Calculated properties

crystal; space group; theory; remark; result
Sn₈CoLa₄; Pmm2; r2SCAN; -; "maximum magnetic moment on an individual atom 1.35 μ_B; net magnetization 0.00 T; magnitude of the spin polarization at the Fermi level 0.00 %"
CoTb₆Te₂; Pmc2₁; r2SCAN+rVV10; 4f moments left out; "maximum magnetic moment on an individual atom 0.79 μ_B; net magnetization 0.00 T; magnitude of the spin polarization at the Fermi level 0.00 %; magnetic energy difference ΔE = E_other − EFM (lowest-energy other order) -8 meV per magnetic atom"